First-principles data

Ca₃Cd₄O₈Zn (space group C2/m)
functional: r²SCAN
electron effective mass for density of states calculations: 0.27 m0
N_c at 300 K: 3.5e+18 cm⁻³
energy of the next conduction band above the lowest one: 3.49 eV
valence-band hole effective mass: 1.1 m0
m_h* (DOS): 3.5 m0
N_V (300 K): 1.6e+20 cm⁻³

ErLi₃Pm₂Se₆ (space group C2/m)
functional: r²SCAN
electron effective mass for density of states calculations: 1.1 m0
N_c at 300 K: 3.1e+19 cm⁻³
energy of the next conduction band above the lowest one: 0.42 eV
valence-band hole effective mass: 0.76 m0
m_h* (DOS): 1.8 m0
N_V (300 K): 6.2e+19 cm⁻³

Cd₂GaO₄Rb (space group I4̄2m)
functional: r²SCAN
electron effective mass for density of states calculations: 0.22 m0
N_c at 300 K: 2.5e+18 cm⁻³
energy of the next conduction band above the lowest one: 4.62 eV
valence-band hole effective mass: 1.9 m0
m_h* (DOS): 4.8 m0
N_V (300 K): 2.6e+20 cm⁻³

ordered BaCd₀.₅Zn₀.₅OTe (space group P3m1)
functional: r2SCAN+rVV10
electron effective mass for density of states calculations: 0.23 m0
N_c at 300 K: 2.7e+18 cm⁻³
energy of the next conduction band above the lowest one: 0.32 eV
valence-band hole effective mass: 0.79 m0
m_h* (DOS): 1.8 m0
N_V (300 K): 6.2e+19 cm⁻³

Cs₂PoS₂ (space group Cmc2₁)
functional: r2SCAN+rVV10
electron effective mass for density of states calculations: 1.2 m0
N_c at 300 K: 3.4e+19 cm⁻³
energy of the next conduction band above the lowest one: 0.29 eV
valence-band hole effective mass: 1.6 m0
m_h* (DOS): 3.2 m0
N_V (300 K): 1.4e+20 cm⁻³

As₂MnO₇Rb (space group P1̄)
functional: r2SCAN+U
electron effective mass for density of states calculations: 2.8 m0
N_c at 300 K: 1.2e+20 cm⁻³
spacing of the two lowest conduction bands in the spin channel of the CBM: 1.98 eV
valence-band hole effective mass: 6.5 m0
m_h* (DOS): 7.1 m0
N_V (300 K): 4.7e+20 cm⁻³

GeO₃Sr (space group P1̄)
functional: r²SCAN
electron effective mass for density of states calculations: 0.43 m0
N_c at 300 K: 7.1e+18 cm⁻³
energy of the next conduction band above the lowest one: 1.18 eV
valence-band hole effective mass: 7.3 m0
m_h* (DOS): 11 m0
N_V (300 K): 9.6e+20 cm⁻³

CmNbO₄ (space group P2/c)
functional: r²SCAN
electron effective mass for density of states calculations: 3.7 m0
N_c at 300 K: 1.8e+20 cm⁻³
spacing of the two lowest conduction bands in the spin channel of the CBM: 0.07 eV
valence-band hole effective mass: 8.4 m0
m_h* (DOS): 9.1 m0
N_V (300 K): 6.9e+20 cm⁻³

Ca₅N₅V (space group Pbcm)
functional: r²SCAN
electron effective mass for density of states calculations: 0.73 m0
N_c at 300 K: 1.6e+19 cm⁻³
energy of the next conduction band above the lowest one: 0.14 eV
valence-band hole effective mass: 3.0 m0
m_h* (DOS): 3.2 m0
N_V (300 K): 1.5e+20 cm⁻³

C₁₅H₁₁N₅O (space group P1̄)
functional: r2SCAN+rVV10
electron effective mass for density of states calculations: 7.6 m0
N_c at 300 K: 5.3e+20 cm⁻³
energy of the next conduction band above the lowest one: 0.17 eV
valence-band hole effective mass: 3.0 m0
m_h* (DOS): 4.4 m0
N_V (300 K): 2.3e+20 cm⁻³

Ba₂CaCuF₁₄Mn₂ (space group C2/c)
functional: r2SCAN+U
electron effective mass for density of states calculations: 13 m0
N_c at 300 K: 1.2e+21 cm⁻³
spacing of the two lowest conduction bands in the spin channel of the CBM: 0.00 eV
energy separation to the opposite-spin conduction band minimum: 2.01 eV
valence-band hole effective mass: 17 m0
m_h* (DOS): 11 m0

K₃O₆Tb₂Y (space group C2/m)
functional: r²SCAN
electron effective mass for density of states calculations: 1.5 m0
N_c at 300 K: 4.7e+19 cm⁻³
energy of the next conduction band above the lowest one: 0.73 eV
valence-band hole effective mass: 2.4 m0
m_h* (DOS): 4.6 m0
N_V (300 K): 2.4e+20 cm⁻³